First-principles data

Calculations on Se vacancy in CaCdSn2Se4 (P2/m) (site 2m at 0.26 0 0.76, in the growth that favours it most) with r2SCAN+rVV10 with HSE06 band edges yield a defect formation enthalpy with the Fermi energy at midgap of 1.17 eV.

Calculations on Ga(Y) in cubic Y2O3 (Ia-3) (site 8a at 0 0 0, in the growth that favours it most) with r2SCAN with HSE06 band edges yield a defect formation enthalpy with the Fermi energy at midgap of 1.56 eV.

Calculations on V(B) in rhombohedral CaSn(BO3)2 (R-3) (in the growth that favours it most) with r2SCAN with HSE06 band edges (remark: further charges may be stable) yield a defect formation enthalpy with the Fermi energy at midgap of 4.60 eV.

Calculations on H(i) in orthorhombic Y4N2S3 (Pnnm) (in the growth that favours it most) with r2SCAN with HSE06 band edges yield a defect formation enthalpy with the Fermi energy at midgap of 0.02 eV.